Calculated properties

Within ωB97X-D3(BJ), the homogeneous gas reaction SiH(CH3)3 + Br → SiH(CH2)(CH3)2 + HBr (abstraction by Br) is found to have a length of the newly formed Br–H bond in the second product of 1.42 angstrom, a Mayer bond order between the newly bonded Br and H atoms in the second product of 0.99 and a q(Br) (Hirshfeld, second product) of -0.10 e.

Within ωB97X-D3(BJ), the homogeneous gas reaction in which Ru(CO)3 oxidatively adds HBr to afford RuHBr(CO)3 is found to have a d(Br–H) of the broken bond in the product of 3.23 angstrom, a Mayer bond order of the broken Br-H bond in the product of 0.00, a r_Ru–Br (new bond, product geometry) of 2.46 angstrom, a Mayer bond order of the new Ru-Br bond in the product of 0.81, a r_Ru–H (new bond, product geometry) of 1.54 angstrom and a Mayer bond order of the new Ru-H bond in the product of 0.92.

the gas-phase oxidative addition Rh(EtCp)(CO) + HBr → RhH(EtCp)Br(CO) was studied in ωB97X-D3(BJ), where its d(Br–H) of the broken bond in the product equals 2.75 angstrom, its Mayer bond order of the broken Br-H bond in the product equals 0.00, its r_Rh–Br (new bond, product geometry) equals 2.45 angstrom, its Mayer bond order of the new Rh-Br bond in the product equals 0.84, its r_Rh–H (new bond, product geometry) equals 1.54 angstrom and its Mayer bond order of the new Rh-H bond in the product equals 0.85.

the transition state of the gas-phase oxidative addition W(CO)5 + HBr → WHBr(CO)5 (singlet path, step 2 of 2) was studied in ωB97X-D3(BJ), where its scissile Br–H bond distance equals 1.72 angstrom, its MBO(Br–H) for the bond broken during the reaction equals 0.42, its r_W–Br (bond formed during the reaction) equals 2.71 angstrom, its tungsten-bromine bond order from Mayer analysis for the bond that the reaction forms equals 0.52, its r_W–H (bond formed during the reaction) equals 1.82 angstrom and its tungsten-hydrogen bond order from Mayer analysis for the bond that the reaction forms equals 0.44.